DFT results

compound; space group; system; functional; cubic force at classical thermal amplitudes (% of harmonic); percentage of the inverse lifetime of heat-carrying phonons due to four-phonon collisions; Wigner coherence term as a percentage of total κL
CuMgO2; Cmme; at 300 K; DFT-r2SCAN; 17; 8; 2
SrY2O4; No. 227; at T = 300 K; DFT-r2SCAN; 15; 3; 4
CsNaTiO3; Cmcm; at 600 K; DFT-r2SCAN; 24; 18; 17
SrSi2O5; No. 64; at T = 600 K; DFT-r2SCAN; 16; 10; 22
Cs3P6N11; No. 213; at T = 300 K; DFT-r2SCAN; 12; 4; 17
gasparite-(La) (LaAsO4); -; at T = 300 K; DFT-r2SCAN; 16; 10; 14
Ho6WO12; No. 148; at T = 300 K; DFT-r2SCAN; 15; 10; 11
ordered AuTe0.5S0.5; No. 8; at T = 600 K; r2SCAN+rVV10; 29; 28; 2
Hf3GeO8; No. 215; at T = 300 K; DFT-r2SCAN; 11; 5; 6
Cu2CrS4; No. 111; at T = 300 K; r2SCAN+rVV10; 17; 9; 2
Ca3AlSb3; No. 62; at T = 600 K; r2SCAN+rVV10; 29; 10; 19
SiS2; No. 33; at T = 300 K; DFT-r2SCAN; 15; 14; 2